Simulation summary

- tetragonal CdIn2GeP4 [I-4], (110) surface: r2SCAN+rVV10 (remark: may be polar) surface energy γ 0.89 J m-2
- trigonal Nb3TeBrCl6 [P3m1]: G0W0 with spin-orbit coupling computed band gap E_g 1.67 eV